Sc2GaGe (space group No. 38), (001) surface, outermost layer Sc, subsurface Ga by r²SCAN -> E_vac − EF 3.11 eV
SrGaAl (space group P-6m2), (10-11) surface, ending in Ga over Sr by r²SCAN -> E_vac − EF 3.42 eV
Hf3Si2 (space group No. 127), (110) surface, outermost layer a half-occupied layer of Si, subsurface Hf by r²SCAN -> E_vac − EF 4.17 eV
Ag2NiRhO4 (space group No. 10), (001) surface, outermost layer 2 Ag, subsurface 2 O by r²SCAN -> E_vac − EF 5.00 eV